Simulation summary

Compound	Symmetry	System	Method	Remark	Result	observed
RbHg	P-1	-	PET-MAD-S 1.6 (machine-learned potential)	-	ΔEf -0.22 eV/atom	-
Sc2PbZrO6	R3	neutral vacant O site (Va_O) (site 1 of 2), 30-atom cell	HSE	-	mean radial displacement of the defect's first coordination shell (positive outward) 0.145 Å; maximum atomic displacement in the host lattice 0.391 Å	-
HfTaN	P4/nmm	(100)-oriented surface, 8.2 Å film	HSE	-	mean density of states in a window of roughly ±0.2 eV centred on EF 0.460 states/eV per atom	-
La3Ta2N6	I4/mmm	(101)-oriented surface, 7.9 Å film	r²SCAN	-	avg. NN distance rNN 2.103 Å; slab thickness d between the centres of the outermost atoms 7.517 Å; shortest interatomic distance 1.900 Å	-
Pt4NiCu5	-	(100) thin film, about 13 Å thick (on the ordered crystal's own axes)	HSE	-	theoretical band gap 0.00 eV	-
BaMgAuGa2	Imm2	(100) surface, 11.1 Å film	HSE	-	theoretical band gap 0.00 eV	-
Ca2GeS4	Ama2	-	GGA-PBEsol	-	theoretical largest energy gap near the Fermi level 2.368 eV; theoretical electronic gap between occupied and empty levels 2.368 eV	-
InAlN2	Pna21	(010)-oriented surface, 6.6 Å film	HSE	-	theoretical Eg (direct) 2.436 eV	Al0.5In0.5N (alloy, wurtzite, P63mc): optical gap = 2.56 eV (film, sputtered on sapphire, degenerate n-type 10^20-10^21 cm-3, Burstein-Moss shifted)
Ta2Ru	Cmcm	neutral Ta antisite on the Ru site (Ta_Ru), 36-atom cell	r2SCAN+SOC	-	mean density of states in a window of roughly ±0.4 eV centred on EF 0.599 states/eV per atom	-
Ca2Rh4InSb3	C222	Sb-site Bi (Bi_Sb) (4-fold site), 1 in 9	SevenNet-0 (machine-learned potential)	-	substitutional energy 0.61 eV	-
Zr4IrGa	I422	-	r²SCAN	-	ΔEf -0.60 eV/atom	-
AlB2N2P	I-4m2	(100)-oriented surface, 5.9 Å film	r²SCAN	doubtful: the cells may differ in a second way, such as a distortion that only some of them made, so their differences needn't come from the stated change	avg. NN distance rNN 1.625 Å; slab thickness d between the centres of the outermost atoms 6.853 Å; shortest interatomic distance 1.378 Å	-
Mg2Cd3Hg3Se2Te6	P1	-	r²SCAN	-	directional harmonic mean hole mass ⟨1/mh*⟩⁻¹ 0.202 m_0; mixing energy relative to MgCd3SeTe3 and MgHg3SeTe3 in the Cm structure 2.033 meV atom⁻¹	-
Ta2NbSb	P42/mmc	Nb-site Cr (Cr_Nb), 1 in 8	HSE	doubtful: it includes the strain energy of another functional's geometry	substitutional energy 2.18 eV	-
K2SbBr5	C2	-	r²SCAN	without LO-TO splitting	ω_max(Γ) 190 cm^-1	-
MgCN2 (magnesium carbodiimide)	I-42d	(110)-oriented surface, 15.8 Å film	rev-vdW-DF2	doubtful: the cells may differ in a second way, such as a distortion that only some of them made, so their differences needn't come from the stated change	CBM depth below vacuum 2.59 eV	-